[r2SCAN+rVV10 with HSE06 band edges] PtSeTe on PtSe2: conduction band offset of PtSeTe with respect to PtSe2 = 0.244 eV
[a dielectric-dependent hybrid + spin-orbit coupling] β-(Al0.75Ga0.25)2O3/β-(Al0.625Ga0.375)2O3 heterostructure, (010) orientation, at the in-plane lattice constant of β-AlGaO3: conduction band offset of β-(Al0.625Ga0.375)2O3 with respect to β-(Al0.75Ga0.25)2O3 = -0.183 eV, computed band gap Eg of β-(Al0.75Ga0.25)2O3 = 6.93 eV, computed band gap Eg of β-(Al0.625Ga0.375)2O3 = 6.67 eV
[r2SCAN+rVV10] tetragonal copper indium diselenide (110) on chalcopyrite CuBS2 (110): work per unit area to separate the interface into two free surfaces = 0.299 J/m2, shortest film–substrate distance = 2.48 Å, potential step due to the interface dipole = 0.428 eV
[r2SCAN+rVV10 with HSE06 band edges] Cmc21 Si2N2O(110) on P-3m1 Tm2O2S(01-11) (remark: 4f levels left out): valence band offset of Si2N2O with respect to Tm2O2S = -0.249 eV, conduction band offset of Si2N2O with respect to Tm2O2S = 2.27 eV
[DFT (r2SCAN)] Sc2MoAl3 (R-3m) (remark: the magnetic order is undecided): magnetic moment = 0.0 μ_B/atom
[r2SCAN+rVV10 with HSE06 band edges] orthorhombic tin monosulfide (100) grown on hexagonal molybdenum diselenide (0001): valence band offset of SnS with respect to MoSe2 = 0.499 eV, conduction band offset of SnS with respect to MoSe2 = 0.326 eV
[HSE06 + spin-orbit coupling] AlAsP (75% P)/AlAsP (25% P) heterostructure, (001) orientation, at the in-plane lattice constant of AlAs0.625P0.375: conduction band offset of AlAs0.75P0.25 with respect to AlAs0.25P0.75 = 0.205 eV, valence band offset of AlAs0.25P0.75 with respect to AlAs0.75P0.25 = -0.222 eV, computed band gap Eg of AlAs0.25P0.75 = 1.98 eV, computed band gap Eg of AlAs0.75P0.25 = 1.96 eV
[r2SCAN+rVV10] scheelite-type SrZnF4 (001) on cubic germanium (100): work per unit area to separate the interface into two free surfaces = 0.502 J/m2, shortest film–substrate distance = 2.05 Å, potential step due to the interface dipole = -1.06 eV
[r2SCAN+rVV10] Fm-3m LaSb(100) on Cmcm TiSi2(010): work per unit area to separate the interface into two free surfaces = 1.61 J/m2, shortest film–substrate distance = 2.62 Å, ΔΦ (LaSb relative to TiSi2) = 0.147 eV
[DFT (r2SCAN)] chalcopyrite CdSiAs2 (I-42d): magnetic moment = 0.0 μ_B/atom
[r2SCAN+rVV10 with HSE06 band edges] R3c BiAlO3(11-20) on I4mm BaSrTi2O6(100) [perovskite (110)]: valence band offset of BiAlO3 with respect to BaSrTi2O6 = -0.0822 eV, conduction band offset of BiAlO3 with respect to BaSrTi2O6 = 0.293 eV
[HSE06 + spin-orbit coupling] indium arsenide/InAsP (37.5% P) heterostructure, (001) orientation, at the in-plane lattice constant of InAs: conduction band offset of InAs0.625P0.375 with respect to InAs = 0.167 eV, valence band offset of InAs with respect to InAs0.625P0.375 = 0.0908 eV, computed band gap Eg of InAs = 0.300 eV, computed band gap Eg of InAs0.625P0.375 = 0.558 eV
[r2SCAN+rVV10 with HSE06 band edges] tetragonal tin dioxide (100) grown on anti-Ruddlesden–Popper Ca4Bi2O (001): valence band offset of SnO2 with respect to Ca4Bi2O = -3.52 eV, conduction band offset of SnO2 with respect to Ca4Bi2O = -1.59 eV
[r2SCAN+rVV10 with HSE06 band edges] P63/mmc Co(0001) on R-3m CuCrO2(1-102) (remark: this method failed a lab check: a barrier's change between two metals on one substrate): Ec − EF at the interface = 1.77 eV, EF − Ev at the interface = 1.49 eV
[r2SCAN with HSE06 band edges] Cd3Ti on top of a-SiO2 (remark: a learned potential made the glass; doubtful): EF − Ev at the interface = 5.53 eV
[r2SCAN+rVV10 with HSE06 band edges] cubic strontium titanate (100) grown on orthorhombic magnesium dititanate (001): valence band offset of SrTiO3 with respect to MgTi2O5 = 0.485 eV, conduction band offset of SrTiO3 with respect to MgTi2O5 = -0.629 eV
[r2SCAN+rVV10 with HSE06 band edges] I-42d SiO2(110) on P21/c TaON(100): valence band offset of SiO2 with respect to TaON = -1.94 eV, conduction band offset of SiO2 with respect to TaON = 2.81 eV
[r2SCAN+rVV10 with HSE06 band edges] fcc aluminum (111) deposited on monoclinic SrBi2O4 (100) (remark: this method failed a lab check: a barrier's change between two metals on one substrate): Ec − EF at the interface = 0.921 eV, EF − Ev at the interface = 2.61 eV
[r2SCAN+rVV10 with HSE06 band edges] sulvanite-type copper vanadium selenide (110) grown on silicon carbide (110) [F-43m]: valence band offset of Cu3VSe4 with respect to SiC = 0.760 eV, conduction band offset of Cu3VSe4 with respect to SiC = 0.233 eV
[r2SCAN+rVV10] hexagonal sodium antimonide (0001) on monoclinic yttrium orthosilicate (11-1), coincidence cell 2: work per unit area to separate the interface into two free surfaces = 0.953 J/m2, shortest film–substrate distance = 2.20 Å, potential step due to the interface dipole = 0.298 eV
[r2SCAN+rVV10] tetragonal zirconia (001) on monoclinic zinc tungstate (110): work per unit area to separate the interface into two free surfaces = 1.11 J/m2, shortest film–substrate distance = 1.97 Å, potential step due to the interface dipole = -0.660 eV
[r2SCAN+rVV10 with HSE06 band edges] bilayer with magnesium iodide on top of zirconium nitride iodide (remark: this method failed a lab check: barrier for holes): valence band offset of ZrNI with respect to MgI2 = 1.39 eV
[r2SCAN+rVV10] cubic SrTl (111) on trigonal Ge2As2Te5 (0001) (remark: this method failed a lab check: work of separation): work per unit area to separate the interface into two free surfaces = 1.48 J/m2
[r2SCAN+rVV10 with HSE06 band edges] In(101) on BeO(11−20) (wurtzite structure): Ec − EF at the interface = 4.81 eV
[r2SCAN+rVV10 with HSE06 band edges] zinc-blende aluminum antimonide (111)A grown on rhombohedral antimony telluride (0001), coincidence cell 2: valence band offset of AlSb with respect to Sb2Te3 = 0.477 eV, conduction band offset of AlSb with respect to Sb2Te3 = 1.82 eV
[r2SCAN+rVV10] hexagonal zirconium (0001) on cubic lutetium oxide (110): shortest film–substrate distance = 2.08 Å, potential step due to the interface dipole = 2.90 eV
[DFT (r2SCAN)] CuZr on amorphous ZrO2 (remark: a learned potential made the glass): work function Φ of the detached electrode = 3.50 eV, unrelaxed work of separation = 3.59 J/m2
[r2SCAN+rVV10] P63/mmc Zr(10-11) on Pnnm Pd2B(010): work per unit area to separate the interface into two free surfaces = 3.68 J/m2, shortest film–substrate distance = 2.46 Å, ΔΦ (Zr relative to Pd2B) = -0.843 eV
[r2SCAN+rVV10 with HSE06 band edges] bilayer with MgAl2Se4 on top of ZrSSe (remark: unreliable, as it has next to no gap; this method failed a lab check: barrier for holes): valence band offset of ZrSSe with respect to MgAl2Se4 = -0.884 eV
[r2SCAN+rVV10] tetragonal AlInP2 (112) [zincblende (110)] on orthorhombic perovskite sodium magnesium fluoride (010): work per unit area to separate the interface into two free surfaces = 0.572 J/m2, shortest film–substrate distance = 1.73 Å, potential step due to the interface dipole = 1.40 eV
[r2SCAN+rVV10 with HSE06 band edges] bilayer with scandium oxybromide on top of MoSSe (remark: this method failed a lab check: barrier for holes): valence band offset of MoSSe with respect to ScOBr = 2.53 eV
[HSE06 with r2SCAN's spin-orbit shift] bilayer with Mo0.75W0.25Se2 on top of WSSe: computed band gap Eg of WSSe = 1.90 eV, computed band gap Eg of Mo0.75W0.25Se2 = 1.78 eV